DFT results

- K2NaAs (space group P63/mmc, #194): PBEsol, with HSE06's band energies relative contribution of acoustic phonons to the resistivity for conduction electrons, to the nearest 5 per cent 0.00 %, electron momentum relaxation time 50 fs, electron mobility μ_e along the most favorable axis, from full electron–phonon matrix elements 620 cm²/Vs, n-type Seebeck coefficient magnitude predicted by that model for 10¹⁸ carriers/cm³ 260 μV/K, electron density-of-states effective mass (HSE06) 0.15 m_0, μ_e ⊥ c (tetragonal, trigonal or hexagonal) 620 cm²/Vs
- La2Al2Ge3 (space group R-3m, #166), spin-orbit: if heavy: isotropic Eliashberg theory in r2SCAN isotropic Eliashberg T_c 0.0 K
- NaAsTeO6 (space group P-31c, #163): HSE06 hybrid DFT calculated band gap E_g 4.76 eV
- PbCu2O2 (space group C2/c, #15), temperature: 900, bands: hse06, carriers: holes, doping: 19: perturbation theory (r2SCAN) AMSET input high-frequency relative permittivity 8.0
- In2SbSe (space group P4/mmm, #123): r2SCAN+rVV10 magnetic moment 0.00 Bohr magnetons per atom
- Hf2CuGe4(151) (space group Cmcm, #63): DFT-LDA workfunction 4.60 eV
- Ag2S (space group P212121), (101) surface: r2SCAN meta-GGA specific surface energy 0.35 J m-2
- BiPt2Te3 (space group P-3m1, #164): Eliashberg theory (on r2SCAN's linear response, with PBEsol's spin-orbit correction) λ_ep⟨(ħω)²⟩ 58.1 meV², logarithmic average phonon frequency ω_log in r2SCAN, including any spin-orbit correction 9.8 meV
- Rb2Te2 (space group P-62m, #189): HSE06 hybrid DFT calculated smallest direct gap 1.76 eV
- LiTi3O6 (space group C2/c, #15): r2SCAN meta-GGA (remark: the magnetic order is undecided) maximum on-site magnetic moment 0.23 μB, saturation magnetic polarisation J_s 0.10 T, spin polarization ratio at the Fermi energy (absolute value) 81 %, ferromagnetic stabilization energy relative to the lowest competing magnetic order 3 meV per magnetic atom
- Ag2PdO2 (space group Immm, #71): derived from AMSET without the carriers' screening of phonons (r2SCAN's bands fitted to HSE06's, with spin-orbit coupling), and from the phonons' Boltzmann equation (r2SCAN) peak p-type ZT at 600 K with the lattice thermal conductivity scaled from 300 K 0.292
- IrVO5 (space group Pnma, #62): r2SCAN+U V/N 15.3 Å³ per atom
- erbium gallium garnet (Er3Ga5O12): HSE06+D3, of the electrons alone, at long wavelengths Δn 0.000, n 1.910
- AgMg2AlS4 (space group I-42m, #121): r2SCAN meta-GGA V/N 21.9 Å³ per atom
- FeIr7 (space group Fm-3m, #225), elements: metals: r2SCAN meta-GGA energy cost of the most favourable interchange of two atoms of different species 0.50 eV
- La4Ga2O9 (space group P21/c, #14): r2SCAN meta-GGA bulk elastic modulus 116 GPa
- Ge3As2P (space group C2/m, #12): phonons at Γ and the response to a field (r2SCAN+rVV10) ε_static as supplied to AMSET 13.1, effective polar optical phonon energy ħω_po 29 meV
- CuNiMnO4 (space group P4122, #91), temperature: 300: HSE06 hybrid DFT fractional four-phonon scattering rate Γ_4/Γ_tot of heat-carrying phonons at 300 K from the HSE06 Boltzmann transport equation (BTE) 4.7 %, thermal-conductivity-weighted median phonon mean free path at 300 K from HSE06 BTE calculations 9.8 nm, Δκ_L/κ_L from natural to isotopically pure composition (HSE06, 300 K) 1.03 %
- SrCa2CdO4 (space group Cmmm, #65), temperature: 300: Boltzmann equation in PET-MAD, on a structure that the potential relaxed and DFT didn't average lattice thermal conductivity at 300 K from the Boltzmann transport equation with a machine-learned potential 6.83 W m⁻¹ K⁻¹, κ_ph at 300 K along the most thermally conductive direction, from the BTE using a machine learning potential (MLP) 7.71 W m⁻¹ K⁻¹, smallest eigenvalue of κ_lat (ML potential, phonon BTE, T = 300 K) 6.39 W m⁻¹ K⁻¹, κ_ph anisotropy ratio (max/min, 300 K, MLFF + BTE) 1.21, mean lattice contribution to the thermal conductivity at 300 K with all elements monoisotopic (Boltzmann equation, machine-learnt potential) 6.89 W m⁻¹ K⁻¹, mean frequency-normalised phonon linewidth at 300 K from MLIP-based Boltzmann transport 3.18 %
- Zr4NbC5 (space group R-3m, #166): r2SCAN meta-GGA spin polarization of the current (negative for minority spin) 0.00 %, smallest unscreened plasma frequency for any polarisation direction 3.68 eV, highest Drude plasma frequency along any direction 4.02 eV, electron mean free path–resistivity product λρ_0 18.5 10⁻¹⁶ Ω m², ρλ along the best axis 17.3 10⁻¹⁶ Ω m², ρ_0λ along the worst transport axis 21.5 10⁻¹⁶ Ω m²
- YbCu3Mn4O12 (space group Im-3): r2SCAN+U maximum on-site magnetic moment 2.85 μB, saturation magnetic polarisation J_s 0.67 T, spin polarization ratio at the Fermi energy (absolute value) 100 %
- Hf2Mo2C3 (space group R-3m): r2SCAN meta-GGA enthalpy of formation -0.61 eV/atom
- Sc2SbTe(10-17) (space group R-3m, #166): r2SCAN meta-GGA specific surface energy 0.63 J m-2
- BaRh6B4 (space group P6/mmm), (21-30) surface: r2SCAN meta-GGA specific surface energy 1.54 J m-2